DFT results

LiLuPdGe (F$\bar{4}$3m); DFT (PBEsol); bulk modulus 103 GPa
InGaAlS$_3$ (Cm); PET-OMat-S+D3(BJ) (machine-learned potential); bulk modulus 28 GPa
Zr$_4$CoPdP$_2$ (Pm); PET-OMat-S (machine-learned potential); bulk modulus 142 GPa
HfZrNiCo (F$\bar{4}$3m), on the lattice of HfZrRuCo; DFT (PBEsol); bulk modulus 126 GPa
BaRa$_2$Ga$_3$Si$_3$H$_3$ (R3), on the lattice of BaRa2Al3Si3H3; PET-MAD-S 1.6 (machine-learned potential); bulk modulus 42 GPa
ScVMo$_4$ (C2/m); PET-OMat-S (machine-learned potential); bulk modulus 176 GPa
NiAl$_2$ (Fm$\bar{3}$m), on the lattice of PdAl2; DFT (PBEsol); bulk modulus 65 GPa
VSn (P213), on the lattice of VGe; hybrid DFT (HSE06); bulk modulus 339 GPa
L12 PdCu$_3$; EAM (force field); bulk modulus 123 GPa
Pt$_3$SnSb$_2$ (Cmcm); MACE-MPA-0 (machine-learned potential); bulk modulus 119 GPa
InSeS (C2/m); PET-MAD-S 1.6+D3(BJ) (machine-learned potential); bulk modulus 46 GPa
Ba$_3$Te$_2$O$_9$ (R$\bar{3}$m); PET-OMat-S (machine-learned potential); bulk modulus 80 GPa
Ti4Se3S (C2); DFT (r2SCAN); bulk modulus 129 GPa
TiVB$_6$ (Cm); MACE-MPA-0 (machine-learned potential); bulk modulus 275 GPa
Ti$_5$Fe$_3$ (Cmmm); DFT (r2SCAN); bulk modulus 169 GPa
Nb$_3$VSe$_{10}$ (Pm); PET-MAD-S 1.6+D3(BJ) (machine-learned potential); bulk modulus 24 GPa